rVV10 run on 1T-hafnium disulfide (space group P-3m1), 2D form, 2 layers finished: ionization potential = 6.52 eV